Computed values

* Ca2LaS3 (P-3m1): MS-B86bl formation energy -2.12 eV/atom
* CaRu2GeAs (I4mm), constrained to the SrRu2GeAs lattice: DFT-HSE06 density of states within about 0.2 eV of the Fermi level 0.408 states/eV per atom